TiGaGe in Cmcm by DFT-r2SCAN => average Bader volume of Ti 10.9 Å3, average Bader volume of Ga 16.9 Å3, average Bader volume of Ge 19.7 Å3
HI8 in P-1 by r²SCAN+rVV10 => plasma energy 4.33 eV, rms band velocity at the Fermi level 11.0 ×10⁵ m/s, ρλ 29.1 ×10⁻¹⁶ Ω m², ħω_p,min 0.26 eV, max. plasma freq. 7.49 eV, ρ_0λ along the best axis 9.72 ×10⁻¹⁶ Ω m²
NiIr5 in Cm by DFT-r2SCAN => Fermi-level DOS projected onto Ni 3d orbitals (per eV per Ni atom) 1.23, Fermi-level DOS projected onto Ir 5d orbitals (per eV per Ir atom) 1.05
Ru4AuAl5 in P4/mmm by DFT-r2SCAN => avg. Bader charge (Ru) -2.19 e, avg. Bader charge (Au) -1.48 e, avg. Bader charge (Al) 2.05 e